compound  system  method  remark  C_Q(⁶⁷Zn) [MHz]  electric field gradient asymmetry parameter
a-InGaZnO4 cooled at a rate of 3 × 10¹² K/s  Zn atom (bonded to 5 O; 2.92 Å from the defect) at an O vacancy holding one H (charge -1; as H on metal; the missing O was bonded to 2 In, 1 Ga and 1 Zn; nearest metals In at 1.3 Å, In at 2.1 Å, Ga at 2.3 Å, Zn at 2.7 Å and Ga at 3.4 Å)  DFT-r2SCAN  such values missed their lab check; a learned potential made the glass; metals trap two of the electrons, and in HSE06 such forms are almost never as stable as charge +1  -26.2  0.57